Simulation summary

According to r2SCAN, substitutional Ta on the Si site at the Si-core 30° Shockley partial in the basal plane of SiC (P6$_{3}$mc, #186) (4H polytype, Burgers vector 1/3⟨1-100⟩, line along ⟨11-20⟩, glide plane (0001), core structure: glide set, with its core atoms paired along the line, one defect per 12.3 Å of line) has a distance from Ta to its nearest atom (in the bulk, charge +1) of 2.02 Å and a Löwdin charge of Ta (in the bulk, charge +1) of 1.27 e.